{"compound": "Si-N cleavage reaction in silicon nitride wet etching by aqueous H₂F₃⁻ (model cluster Si(NH₂)F₂-N(SiH₃)₂)", "system": "plus 3 explicit H2O, etchant conc. 1 M, proceeding associatively", "method": "PBE0-D3(BJ)/SMD//B3LYP-D4", "remark": "this method missed its lab check; the change with temperature is unreliable; ωB97M-V's Si-N barriers are far below those from measured etch rates", "log10 of the Eyring rate constant per bond (s⁻¹) at 80 °C and 1 M etchant": 5.5}
{"compound": "In-Ga-Zn oxide (amorphous, 10:1:1 metal atomic ratio)", "system": "O atom (of those within 4 Å) whose 1s level changes most at interstitial H (charge -1)", "method": "LAK ΔSCF on r²SCAN geometries", "remark": "not checked against measurements; a learned potential made the glass; some sites aren't minima in HSE06; some sites include a lasting rearrangement of the glass; most sites probably have a lower form", "O 1s binding energy shift scatter (1σ, 28 sites) [eV]": 0.43}
{"compound": "reaction Mo(CH2CHCH2)Cp(CO)2* + H* → MoCp(CO)2* + CH3CHCH2* on Mo(321) precovered with 10.8 H per nm²", "system": "1.67 nm² surface supercell", "method": "optB88-vdW//rev-vdW-DF2", "remark": "the same calculation in rev-vdW-DF2 missed its lab check on clean surfaces' barriers; an adsorbate's ring lies on the surface, and has nearly left its metal; the barrier may be too low, as DFT didn't follow the whole path", "activation energy relative to the separately adsorbed reactants [eV]": 0.53}
{"compound": "Si₃N₄/GaN stack with interfaces on the polar GaN faces", "system": "Si atom (bonded to 4 N at 1.70 to 1.78 Å; 3.4 Å from the defect's centre; 3.2 Å into the amorphous Si3N4 from the interface at the N face (000-1) of GaN) at an N vacancy (charge +1; 4.0 Å into the amorphous Si3N4 from the interface at the N face (000-1) of GaN) in a stack", "method": "r²SCAN ΔSCF on HSE06 geometries", "remark": "atoms' shifts narrowly missed their lab check; one small model of the interface; the frozen core made Si's shifts 12% too large in test molecules", "Si 2p chemical shift from the average binding energy in the bulk-like region of the amorphous Si₃N₄ in the absence of the defect [eV]": 0.35}